trigonal Ta₂WSnSe₈ in P3m1, No. 156 by vdW-DF-cx (remark: doubtful: it includes the strain energy of another functional's geometry) → formation enthalpy -0.52 eV atom⁻¹
tetragonal LuLi₂GaS₄ in I4̄, No. 82 by PBEsol → volume per atom 21.8 Å^3/atom
cubic TaNiSi in F4̄3m, No. 216, at 5 gigapascals by r2SCAN → lowest optical phonon frequency at Γ (imaginary shown as negative) 248.6 cm-1
tetragonal LaNiRuGe₂ in I4̄m2, No. 119 by HSE06 → lowest optical phonon frequency at Γ (imaginary shown as negative) 125.0 cm-1
rhombohedral LiIrSe₂ in R3̄m, No. 166 by r2SCAN → directional harmonic mean hole mass ⟨1/mh*⟩⁻¹ 1.049 m_0
monoclinic InAl₃N₂P₂ in Cm, No. 8 by r2SCAN → near-Fermi-level density of states (DOS, window half-width ≈ 0.2 eV) 0.028 states/eV per atom
tetragonal BaAl₂S₄ (barium thioaluminate) in I422, No. 97 by PBEsol → n_avg (long-wavelength limit, mean over directions) 2.158, ne − no 0.086
rhombohedral ordered Sn₀.₅Ge₀.₁₂₅Si₀.₃₇₅ in R3m, No. 160, +4.5% [11̄00]/[0001] shear strain by r2SCAN → lowest optical phonon frequency at Γ (imaginary shown as negative) 30.26 cm-1
trigonal SnGeSi in P3m1, No. 156, (0001) in-plane biaxial strain of +2% by SevenNet-l3i5 (machine-learned potential) → volume per atom 26.6 Å^3/atom
tetragonal Y₃Zn₂Si in P4/mmm, No. 123 by HSE06 → formation enthalpy -0.47 eV atom⁻¹
orthorhombic Mg₂Rh₃In in Cmmm, No. 65 by HSE12s → bulk modulus B0 146 GPa
orthorhombic HfTaNi₄Si₄ in Cmmm, No. 65, at 15 gigapascals by PET-OMAD-S (machine-learned potential) → lowest optical phonon frequency at Γ (imaginary shown as negative) 91.30 cm-1